According to r2SCAN meta-GGA, Ag substitution for Si at the (112)[1-10] symmetric tilt GB in C11b-type MoSi$_{2}$ (lowest-energy site, one solute atom per 0.82 nm²) has a d$_{min}$(Ag-Si) at the Ag solute of 2.38 Å, a d$_{min}$(Ag-Mo) at the Ag solute of 2.69 Å, a QTAIM charge of the Ag solute of -0.28 e and a volume of the Voronoi polyhedron around the Ag solute of 16.3 Å^3.